Calculated properties

formula & method & remark & result \\
\hline
a single Ge adatom on Cu(110) & r2SCAN+rVV10 & this method missed its lab check on barriers & lowest-barrier direction's hop activation energy 0.312 eV; adatom migration barrier for hopping in the second most favorable direction 1.418 eV; activation barrier for atomic exchange between the adatom and the surface layer 0.401 eV \\
a single Hf adatom on monolayer WS2 & PBEsol & the same calculation in r2SCAN+rVV10 missed its lab check on barriers; a closer site of lower spin may have been missed; the adatom is metastable, as it's lower once it enters or rearranges the surface; assumes that the spin changes freely along the path; functionals disagree on its spin & lowest-barrier direction's hop activation energy 0.649 eV \\